isolated Mn(ads) at step B (triangular microfacet) of Al(111) by r²SCAN+rVV10 (remark: this method missed its lab check on metal adatoms; one such structure, met by chance) → free-atom-referenced adsorption energy once the atom has entered or restructured the surface -3.367 eV
single W adatom on Ta-substituted Cu(111) (Ta in 1/4 of the top layer) by r²SCAN+rVV10 (remark: this method missed its lab check on metal adatoms; a lower site may have been missed; the added element's arrangement is assumed; one such structure, met by chance) → free-atom-referenced adsorption energy once the atom has entered or restructured the surface -6.755 eV